| formula | space group | functional | dω_max/dP [cm-1/GPa] | mode Grüneisen parameter γ(ω$_{max}$) | lowest mode Grüneisen parameter γ$_i$, excluding modes below 50 cm-1 | bulk modulus of elasticity [GPa] |
|---|---|---|---|---|---|---|
| orthorhombic BaGd$_2$O$_4$ | No. 62 | DFT (r2SCAN) | 5.3 | 1.09 | -0.2 | 115 |